Simulation summary

Formula  Space group  Method  Magnetic moment [μ_B/atom]
TiNb7  I4/mmm  PBEsol  0.00
GaMnSn  No. 129  r2SCAN  0.00
zirconium diselenide  No. 166  r²SCAN+rVV10  0.00
AsO$_{64}$Sc$_{31}$  No. 8  r2SCAN  0.00
OSc$_{4}$Y  No. 63  r2SCAN  0.00
Zr15MnSi16  C2  LDA  0.09
As$_{2}$CuGa$_{3}$Te$_{2}$  No. 115  r²SCAN+rVV10  0.00
Pb24O23Se  Amm2  HSE06+D3  0.00